Simulation summary

| Crystal | Symmetry | System | Method | Remark | Result |
|---|---|---|---|---|---|
| LaMoN3 | Ama2 | - | PET-MAD-S 1.6 (machine-learned potential) | - | V/N 16.2 Å³ per atom |
| Si2 Ti1 W1 | Pmn2₁, #31 | - | r²SCAN | doubtful: the average over energy may be far from the value at the Fermi level itself, and can even change the other way | DOS within ~0.2 eV of EF 0.413 states/eV per atom |
| Mg2 S4 Se1 Zn3 | I4̄m2, #119 | - | r²SCAN | doubtful: two programs disagree under PBEsol | lowest zone-center optical phonon frequency (negative if imaginary) 59.84 cm-1 |
| Ag1 Au4 Hg1 Sc2 Si4 | Imm2, #44 | - | r²SCAN+SOC | - | V/N 17.9 Å³ per atom |
| F2 Se1 Te1 Y2 | C2/m, #12 | (010) biaxial strain, ε∥ = +1%, ε⊥ = 0 | HSE | - | calculated smallest valence-to-conduction band gap at the same k-point 1.667 eV |
| Cd3 Hg2 S2 Te3 | R3m, #160 | - | PET-OMat-S (machine-learned potential) | - | bulk elastic modulus 38 GPa |
| Al4 Ga2 Ge1 La4 Sn1 | Imm2, #44 | - | r²SCAN+SOC | - | calculated band gap 0.00 eV |
| Sc3GaSi2 | Immm | - | PET-OMat-S (machine-learned potential) | - | V/N 18.9 Å³ per atom |